Calculated properties

amorphous InGaZnO4 (6.9 OH/nm²), etch step *In + *OH + HF(g) + H2O(g) → *In-F + H2O(g) + H2O(g) (HF turning OH into H2O, with H2O as the proton's relay, with its F going to In), 1.16 nm² supercell; RPBE//r2SCAN+rVV10 (remark: not checked against measurements; a barrierless path may exist; a higher saddle may lie on the way; one patch of a glass that a learned potential made; the saddle covers only a later part of the step; the saddle covers only part of the step; the surface is metastable, as it has a lower form); reverse barrier height referenced to the adsorbed products: 0.20 eV
Ge(111), with one H on each top Ge atom, etch step (*Ge)GeF3 + HF(g) → *GeH + GeF4(g) (HF breaking the last Ge-Ge back bond; once the site has reacted with 2 HF), 1.25 nm² cell; r2SCAN+rVV10 (remark: this method missed its lab check on barriers; a barrierless path may exist; may include the relief of strain in an etched pit; other bonds change too); reverse activation energy from an intermediate: 0.76 eV
Si₂Ge-back-bonded Ge dangling bond near the interface of SiO2 with strain-free Si0.25Ge0.75(001), 1.4 Å into the Si0.25Ge0.75 from interface 1, total charge +1, reaction: Ge-H + H in a bond of the channel → bare Ge + H2; HISS (remark: one path at one site in one model; the same calculation in HSE06 missed its lab check); reverse reaction barrier: 0.96 eV
regular Hf-O bond near the interface of HfO2/nitrided SiO2 on Si(001), 1.1 Å into the amorphous SiO2 from interface 2, the first interface of SiO2 with HfO2, total charge 0, reaction: Hf-O + H2O → Hf-OH + H-O; r²SCAN (remark: one path at one site in one model; the end is hardly a minimum; no saddle lies above both ends; not checked against measurements); reverse reaction barrier: 0.00 eV
otherwise H-saturated Si(110), reaction GeH3C4H9(g) → GeH2C4H9* + H* (dissociative adsorption) at two bonded surface atoms (bare Si and bare Si), 1.25 nm² supercell; rev-vdW-DF2//r2SCAN+rVV10 (remark: r2SCAN+rVV10 missed its lab check on barriers; other bonds change too; the product isn't quite the equation's); activation energy of the reverse reaction: 0.99 eV
fluorinated wurtzite ZnO(10-10), with 11.9 F per nm², ligand transfer F* + Si(CH3)3(NMe2) → NMe2* + SiF(CH3)3, which hands NMe2 to a top Zn atom (originally bonded to 4 F and 1 O), 1.34 nm² cell; rev-vdW-DF2//r2SCAN+rVV10 (remark: r2SCAN+rVV10 missed its lab check on barriers; a higher saddle may lie on the way; a spin crossing wasn't calculated; its electronic state is in doubt; the barrier may be largely the molecule's release from another site; the path was followed in a higher electronic state; the surface is metastable, as it has a lower form); reverse barrier height referenced to the adsorbed products: 0.66 eV
dangling bond of O3≡Ge• type near the Ge(001)/GeO2 interface, 3.7 Å into the amorphous GeO2 from interface 2, total charge +1, reaction: Ge-H + H on an anion → bare Ge + H2; r²SCAN (remark: one path at one site in one model; the end is hardly a minimum; not checked against measurements); reverse reaction barrier: 0.02 eV; ΔE_rxn: 1.35 eV
adsorbate-free α-Al2O3(0001), ligand transfer O* + CF4 → O-CF3* + F*, which hands F to a top Al atom (originally bonded to 3 O), 1.37 nm² supercell; RPBE//r2SCAN+rVV10 (remark: not checked against measurements; other bonds change too); activation energy of the reverse reaction: 3.86 eV
β-Si3N4 (0001) slab with 6.0 surface NH2 and 6.0 surface NH per square nanometer, etch step (*N)2(*NH)Si(NH2) + HF(g) + HF(g) → (*N)2(*NH)SiF + HF(g) + NH3(g) (HF replacing NH2, with a second HF as the proton's relay), 1.50 nm² supercell; rev-vdW-DF2//r2SCAN+rVV10 (remark: r2SCAN+rVV10 missed its lab check on barriers; a higher saddle may lie on the way; the saddle covers only a later part of the step; the saddle covers only part of the step); reverse barrier height referenced to the adsorbed products: 1.23 eV
α-cristobalite SiO2(101) with single silanols (one OH per surface Si) at 4.9 per nm², reaction O-H* + SiMe3(NC4H8) → O-SiMe3* + pyrrolidine (first ligand exchange), 1.63 nm² supercell; ωB97M-V//r2SCAN+rVV10 (remark: r2SCAN+rVV10 missed its lab check on barriers; a higher saddle may lie on the way; a lower path may exist; the by-product is still bonded); Eb,rev referenced to the adsorbed products: 0.01 eV
unsaturated bond on a Si atom bonded to three N atoms, close to the interface of Si3N4 on the polar faces of Al0.25Ga0.75N, 5.1 Å into the amorphous Si3N4 from interface 2, the N face, (000-1), of Al0.25Ga0.75N against Si3N4, total charge +1, reaction: Si-H + H on an anion → bare Si + H2; HSE06 (remark: one path at one site in one model; the H2 is bound to the site; not checked against measurements); reverse reaction barrier: 0.58 eV
Si(001)-(2×1) with all other surface sites capped by H, reaction Ge2H6(g) → GeH3* + GeH3* (dissociative adsorption; GeH3 goes to the Si atom and GeH3 to the C atom) at the two atoms of one dimer (bare Si and bare C), 2.36 nm² supercell; ωB97M-V//r2SCAN+rVV10 with a CCSD(T) cluster correction (remark: r2SCAN+rVV10 missed its lab check on barriers; other bonds change too; the product isn't quite the equation's); activation energy of the reverse reaction: 1.37 eV
a Si dangling bond (backed by two N and one O) near the interface of Si4O5N2 on Si(001), 4.1 Å into the amorphous Si4O5N2 from interface 1, total charge 0, reaction: Si-H + HF → Si-F + H2; r2SCAN+rVV10 (remark: one path at one site in one model; an end point may not be fully relaxed; more than one step, with one saddle converged; the products have a lower arrangement; not checked against measurements); reverse reaction barrier: 1.90 eV
a regular O atom near the interface of amorphous Al2O3 on amorphous InGaZnO4, 1.6 Å into the amorphous InGaZnO4 from interface 2, total charge +1, reaction: O-H → H on another O, sought towards the channel's middle; r²SCAN (remark: one path at one site in one model; an end point may not be fully relaxed; may include a change elsewhere in the stack; the products have a lower arrangement; not checked against measurements); reverse reaction barrier: 0.46 eV
near-interface trivalent silicon (two Si back bonds, one O back bond), HfO2 on Si(001), 0.4 Å into the Si from interface 1, the upper (001) face of Si against HfO2, total charge 0, reaction: Si-H → bare Si + H on a nearby anion; HSE06 (remark: one path at one site in one model; the products have a lower arrangement; this method missed its lab check); reverse reaction barrier: 0.18 eV; ΔE_rxn: 1.57 eV
oxygen atom at a regular site near the amorphous HfO2/amorphous InGaZnO4 interface, 0.8 Å into the amorphous HfO2 from interface 1, total charge +1, reaction: O-H → H on another O, sought towards the channel's middle; r²SCAN (remark: one path at one site in one model; the products have a lower arrangement; not checked against measurements); reverse reaction barrier: 0.58 eV; ΔE_rxn: -0.39 eV
O vacancy near the amorphous Al2O3/amorphous InGa3Zn2O8 interface, 0.8 Å into the amorphous InGa3Zn2O8 from interface 2, total charge +2, reaction: H in the O vacancy + H on a nearby anion → the vacancy + H2; r²SCAN (remark: one path at one site in one model; not checked against measurements); reverse reaction barrier: 1.12 eV
pristine monoclinic HfO2(001), etch step *HfF2 + HF(g) → *HfF2-F + H (on 1 O) (HF splitting its H-F bond; once the site has reacted with 2 HF), 1.06 nm² supercell; r2SCAN+rVV10 (remark: not checked against measurements; a barrierless path may exist; a higher saddle may lie on the way; a lower path may exist; the product is barely a minimum; the saddle covers only a later part of the step; the saddle covers only part of the step; the saddle may be that of another motion; the surface is metastable, as it has a lower form); activation energy of the reverse reaction: 0.00 eV
Ga dangling bond with two As and one O back-bond near the Al2O3/Ga-terminated GaAs(001) interface, 0.5 Å into the GaAs from interface 2, the lower cation-terminated (001) face of GaAs against Al2O3, total charge 0, reaction: Ga• + NH3 → Ga-NH2 + H; r2SCAN+rVV10 (remark: one path at one site in one model; the released atom ends up bonded, not free; not checked against measurements); reverse reaction barrier: 0.39 eV
unsaturated bond on a Si atom bonded to three O atoms, close to the interface of SiO2 on Si0.75Ge0.25(110) strained to match Si, 4.3 Å into the amorphous SiO2 from interface 2, total charge 0, reaction: Si• + H2 → Si-H + H; r²SCAN (remark: one path at one site in one model; the products have a lower arrangement; the same calculation in HSE06 missed its lab check); reverse reaction barrier: 0.05 eV
O-vacancy defect near the SiO2/Si(001) interface, structure 2, 1.4 Å into the Si from interface 1, total charge 0, reaction: Si-Si + H2 → Si-H + H-Si; r²SCAN (remark: one path at one site in one model; may include a change elsewhere in the stack; not checked against measurements); reverse reaction barrier: 1.79 eV
amorphous Si2N2O with 1.7 NH2, 3.4 OH and 3.4 NH per nm², etch step (*NH)(*O)SiF2 + HCl(g) → (*O)SiClF2···*NH2 (HCl adding across the Si-N back bond; once the site has reacted with 1 HF), at the Si that starts bonded to F at 1.58, F at 1.60, O at 1.62 and N at 1.68 Å, 1.18 nm² cell; RPBE//r2SCAN+rVV10 (remark: r2SCAN+rVV10 missed its lab check on barriers; a higher saddle may lie on the way; a lower path may exist; its edge-sharing tetrahedra may be unusually reactive; one patch of a glass that a learned potential made; one site of one small amorphous model; other bonds change too; the saddle covers only a later part of the step; the saddle covers only part of the step; the surface is metastable, as it has a lower form); reverse barrier height: 0.19 eV
ordinary bond between two Si atoms near the boundary between SiO2 and Si0.5Ge0.5(001) epitaxially strained to Si, 1.6 Å into the Si0.5Ge0.5 from interface 1, total charge 0, reaction: Si-Si + H2 → Si-H + H-Si; r2SCAN+rVV10 (remark: one path at one site in one model; not checked against measurements); reverse reaction barrier: 1.54 eV
hydroxylated anatase TiO2(001), with 4.7 terminal OH per nm², etch step *Ti + *OH + HBr(g) → *Ti-Br + H2O(g) (HBr turning OH into H2O), 1.28 nm² cell; rev-vdW-DF2//r2SCAN+rVV10 (remark: not checked against measurements; a barrierless path may exist; a higher saddle may lie on the way; the saddle covers only a later part of the step; the saddle covers only part of the step); reverse barrier height referenced to the adsorbed products: 0.33 eV
vacant O site near the interface of amorphous Al2O3 on bixbyite-phase In2O3(001), 1.1 Å into the amorphous Al2O3 from interface 2, total charge +1, reaction: H in the O vacancy → the vacancy + H on a nearby anion; HISS (remark: one path at one site in one model; an end point may not be fully relaxed; more than one step, with one saddle converged; the products have a lower arrangement; not checked against measurements); reverse reaction barrier: 0.94 eV
an O vacancy near the interface of amorphous Al2O3 on ZnO(11-20), 5.5 Å into the ZnO from interface 1, total charge +1, reaction: H in the O vacancy → the vacancy + H on a nearby anion; HSE06 (remark: one path at one site in one model; the products have a lower arrangement; not checked against measurements); reverse reaction barrier: 1.09 eV; ΔE_rxn: 0.91 eV
O vacancy near the amorphous Al2O3/amorphous InGaZn4O7 interface, 2.6 Å into the amorphous InGaZn4O7 from interface 2, total charge +2, reaction: H in the O vacancy + H on a nearby anion → the vacancy + H2; HSE06 (remark: one path at one site in one model; not checked against measurements); reverse reaction barrier: 0.44 eV
H-covered GaN(0001), with one In atom in the nearest like top site that isn't bonded to the site, reaction H* + H* → H2(g) (recombinative desorption) at two neighbouring top atoms (Ga-H and Ga-H), fractional H surface coverage 0.75, slab supercell with 1.05 nm² surface area per side; RPBE//r2SCAN+rVV10 (remark: r2SCAN+rVV10 missed its lab check on barriers; a state may be no true minimum); Eb,rev referenced to the adsorbed products: 0.29 eV
vacant O site near the interface of orthorhombic-phase Hf0.5Zr0.5O2(100) on amorphous SiO2, 5.0 Å into the amorphous SiO2 from interface 1, total charge 0, reaction: Si-Si + H2O → Si-OH + H-Si; r²SCAN (remark: one path at one site in one model; may include a change elsewhere in the stack; the products have a lower arrangement; not checked against measurements); reverse reaction barrier: 2.55 eV
otherwise H-saturated Si(110), reaction GeH4(g) → GeH3* + H* (dissociative adsorption; GeH3 goes to the Si atom and H to the Ge atom) at two bonded surface atoms (bare Si and bare Ge), 1.25 nm² supercell; rev-vdW-DF2//r2SCAN+rVV10 (remark: r2SCAN+rVV10 missed its lab check on barriers; a lower path may exist; one fragment hasn't reached its own site; other bonds change too); activation energy of the reverse reaction: 0.90 eV
a C dangling bond (backed by three Si) near the interface of SiO2 on the polar faces of 4H-SiC, 0.8 Å into the 4H-SiC from interface 2, the C face, (000-1), of 4H-SiC against SiO2, total charge 0, reaction: C• + H2O → C-OH + H; r²SCAN (remark: one path at one site in one model; the released atom ends up bonded, not free; an end point may not be fully relaxed; not checked against measurements); reverse reaction barrier: 0.81 eV
clean iridium (111) surface, reaction Co(C5H5)(CO)* → Co(C5H5)* + CO* (further dissociation; following CoCp(CO)2 → Co(C5H5)(CO)* + CO*; the grafted Co is bonded to three Ir of the surface), 1.02 nm² supercell; RPBE//r2SCAN+rVV10 (remark: not checked against measurements; a structure isn't fully relaxed; its electronic state is in doubt; other bonds change too; the saddle may be that of another motion); activation energy of the reverse reaction: 0.68 eV